{"compound": "single H atom adsorbed on a suspended 2H-MoS2 monolayer", "method": "HSE", "remark": "not checked against measurements", "defect formation energy in the neutral charge state, with the chemical potential set by H2 gas [eV]": 1.60}
{"compound": "F_S defect in a free-standing 1T-SnS2 monolayer", "method": "HSE", "remark": "depends on the cell's size; not checked against measurements", "zero-charge formation energy from gaseous F2 and α-S [eV]": -1.71}
{"compound": "Se substituting for W in free-standing monolayer 2H-WSe2", "method": "r2SCAN+rVV10", "remark": "not checked against measurements", "formation energy when neutral (from solid Se and bcc W) [eV]": 5.02, "neutral-state formation energy at the W-rich chemical potential limit [eV]": 5.84, "neutral-state formation energy at the Se-rich chemical potential limit [eV]": 3.40}
{"compound": "single O atom adsorbed on a suspended 2H-MoSe2 monolayer", "method": "r2SCAN+rVV10", "remark": "the same atoms are lower as another defect; not checked against measurements", "defect formation energy in the neutral charge state, with the chemical potential set by O2 gas [eV]": 0.31}
{"compound": "Nb on W's site in free-standing monolayer WS2 (2H) under 2% biaxial tension", "method": "HSE", "remark": "not checked against measurements", "neutral formation energy from bcc Nb and bcc W [eV]": -0.88}
{"compound": "Sn on In's site beside a vacancy of Se in free-standing monolayer InSe", "method": "HSE", "remark": "not checked against measurements", "formation energy when neutral (from α-Sn, solid In and solid Se) [eV]": 3.20}
{"compound": "substitutional O on the Se site in a freestanding puckered SnSe monolayer", "method": "rev-vdW-DF2", "remark": "not checked against measurements", "neutral defect formation energy referenced to O2 gas and solid Se [eV]": -1.38}
{"compound": "Bi substituting for Cl in free-standing monolayer BiOCl", "method": "HSE", "remark": "not checked against measurements", "formation energy when neutral (from solid Bi and Cl2 gas) [eV]": 4.01}
{"compound": "single-atom F adsorbate on the S face of unsupported Janus 2H MoSSe monolayer", "method": "rev-vdW-DF2", "remark": "not checked against measurements", "defect formation energy in the neutral charge state, with the chemical potential set by F2 gas [eV]": -0.62}
{"compound": "S_i (intralayer) in free-standing monolayer 1T-HfS2", "method": "rev-vdW-DF2", "remark": "the same atoms are lower as another defect; depends on the cell's size; not checked against measurements", "neutral-defect formation energy with μ_S from α-S [eV]": 3.55, "neutral-state formation energy at the Hf-rich chemical potential limit [eV]": 5.91, "neutral-state formation energy at the S-rich chemical potential limit [eV]": 3.55}
{"compound": "Ag on B's site in free-standing monolayer h-BN", "method": "r2SCAN+rVV10", "remark": "depends on the cell's size; not checked against measurements", "formation energy when neutral (from fcc Ag and α-B) [eV]": 9.39}
{"compound": "N substituting for O in free-standing monolayer SnO", "method": "r2SCAN+rVV10", "remark": "not checked against measurements", "formation energy when neutral (from N2 gas and O2 gas) [eV]": 4.18}
{"compound": "Bi adatom on a freestanding 1T-phase ZrS2 monolayer", "method": "r2SCAN+rVV10", "remark": "not checked against measurements", "neutral defect formation energy relative to bulk Bi [eV]": 1.87}
{"compound": "O on Se's site in free-standing monolayer 1T-ZrSe2", "method": "rev-vdW-DF2", "remark": "a lower bound, as the guest's own compounds aren't counted; not checked against measurements", "formation energy of the neutral defect under Zr-rich conditions, with μ_O referenced to O2 gas [eV]": -4.83, "formation energy of the neutral defect under Se-rich conditions, with μ_O referenced to O2 gas [eV]": -2.89}
{"compound": "N_Te + V_Te pair on opposite faces of a free-standing 2H-MoTe2 monolayer", "method": "r2SCAN+rVV10", "remark": "a lower bound, as the guest's own compounds aren't counted; not checked against measurements", "formation energy of the neutral defect under Mo-rich conditions, with μ_N referenced to N2 gas [eV]": 1.38, "formation energy of the neutral defect under Te-rich conditions, with μ_N referenced to N2 gas [eV]": 2.04}
{"compound": "Sb replacing one P atom in isolated phosphorene", "method": "rev-vdW-DF2", "remark": "not checked against measurements", "formation energy when neutral (from solid Sb and black P) [eV]": 0.40, "formation energy when neutral (with P from the monolayer itself and the rest from the elements) [eV]": 0.50}